Calculated properties

With r2SCAN, we obtain for the 193Ir nuclear gamma resonance (NGR) spectrum of Zn₄PtIrSi₂ (space group P-6m2, No. 187) a δ(Ir) relative to metallic Ir of 0.36 mm/s.
With r2SCAN, we obtain for the 193Ir nuclear gamma resonance (NGR) spectrum of IrMgBaO₆ (space group P312, No. 149) a δ(Ir) relative to metallic Ir of 2.43 mm/s.